DFT results

| crystal | symmetry | case | functional | remark | result |
|---|---|---|---|---|---|
| Pt2B | Fm-3m | - | r²SCAN | - | V/N 13 Å^3/atom |
| CoPt5Fe2 | I4/mmm, #139 | - | BLYP | doubtful: it includes the strain energy of another functional's geometry | E_f -0.1 eV atom⁻¹ |
| Sn2TiSiO6 | R3, #146 | - | vdW-DF-cx | - | reciprocal of the direction-averaged inverse hole effective mass 0.437 mₑ |
| NbNiGe | F-43m | on the lattice of NbNiSn | HSE06 | - | calculated band gap 0.0 eV |